* the gas-phase dissociative ionization e⁻ + NiCl2(py) → NiCl2⁺ + pyridine + 2 e⁻, py: pyridine: r2SCAN-D4//ωB97X-D3(BJ) (remark: not checked against measurements; a ground state's spin is unsure) thermochemical threshold at 0 K 12.72 eV
* amorphous In-Ga-Zn oxide (In:Ga:Zn = 4:1:1), In atom (neighbours O at 2.09, 2.09, 2.11, 2.24, 2.30 and 2.51 Å; nearest metal Zn at 3.23 Å; 2.45 Å from the defect) at interstitial H (charge 0; as H on metal; nearest metals Zn at 1.7 Å, In at 2.5 Å, In at 2.7 Å, Zn at 2.9 Å and In at 3.1 Å): LAK on r2SCAN geometries (remark: a learned potential made the glass; the structure isn't a minimum in HSE06; this form is never the stable one in HSE06) s contribution to the local spin moment in the PAW sphere -0.004 electrons, spin-up minus spin-down p occupancy of the atom's PAW sphere -0.004 electrons, n_d↑ − n_d↓ in the atom's PAW sphere 0.001 electrons